DFT results

Task: estimate the r2SCAN result for Na2HgZnBr4(301) (space group I-42m).
Answer: surface energy 0.08 J/m²

Q: What does r2SCAN give for orthorhombic perovskite strontium zirconium oxide(100) (space group Pnma)?
A: The surface energy is 1.33 J/m².

Task: estimate the r2SCAN result for the (100) surface of TiNb5C4 (space group C2/m).
Answer: surface energy 2.19 J/m²

Task: estimate the r2SCAN+rVV10 result for the (30-1) surface of Co2Mn3SiO10(OH)2 (space group Pm) (remark: may be polar).
Answer: surface energy 1.47 J/m²

Task: estimate the r2SCAN result for Ti3MnFe2N(100) (space group F-43m).
Answer: surface energy 2.78 J/m²

Task: estimate the r2SCAN result for the (100) surface of Mn4Ni (space group I4/m).
Answer: surface energy 1.75 J/m²

Task: estimate the r2SCAN result for the (110) surface of Ta2OsSi (space group P42/n).
Answer: surface energy 2.35 J/m²

Task: estimate the r2SCAN result for Ti3TcO8(011) (space group C222).
Answer: surface energy 1.07 J/m²

Q: What does r2SCAN give for Ti2VGa(10-12) (space group P-6m2)?
A: The surface energy is 2.04 J/m².

Q: What does r2SCAN+rVV10 give for Cs4HgP2(0001) (space group R-3m)?
A: The surface energy is 0.21 J/m².

Task: estimate the r2SCAN result for MnFeSn(101) (space group Pnma).
Answer: surface energy 0.86 J/m²

Q: What does r2SCAN give for SrCaFeNbO6(110) (space group C2/c) (remark: may be polar)?
A: The surface energy is 1.22 J/m².

Q: What does r2SCAN give for CsCl-type TiBe(111)?
A: The surface energy is 2.74 J/m².

Task: estimate the r2SCAN result for D019 Fe3Ga(21-30).
Answer: surface energy 1.96 J/m²

Q: What does r2SCAN give for VCoRuSi(102) (space group P4/nmm)?
A: The surface energy is 2.50 J/m².

Q: What does r2SCAN give for the (10-10) surface of Zr3Co3GaSi2 (space group P-62m)?
A: The surface energy is 2.33 J/m².